crystal, symmetry, method, remark, energy above hull [meV/atom], density [g/cm³]
Dy3Si2O6Cl5, C2/m, r2SCAN, 4f levels left out, 0.0, 4.39